PBE run on Fe4GeSi3 in R3 finished: net magnetization = 0.47 μB per atom
LAK run on Co6FePt in P4/mmm finished: net magnetization = 1.81 μB per atom
PBE+D3(BJ) run on VSnS4 in P-3m1, +0.5% uniaxial strain along [1-100] finished: net magnetization = 0.17 μB per atom
PBE+U run on F4LiNaNi in P4_122 finished: net magnetization = 0.29 μB per atom